Calculated properties

According to LAK on r²SCAN geometries, an O atom (bonded to 2 In and 2 Zn; 2.89 Å from the defect) at an O vacancy holding one H (charge +1; as H on metal; the missing O was bonded to 1 In and 3 Zn; nearest metals Zn at 1.7 Å, Zn at 2.2 Å, In at 2.2 Å, Zn at 2.5 Å and Zn at 3.2 Å) in amorphous InZnO_x (In/Zn = 1/3) (remark: such values missed their lab check; a learned potential made the glass) has a C_Q(¹⁷O) of -2.80 MHz.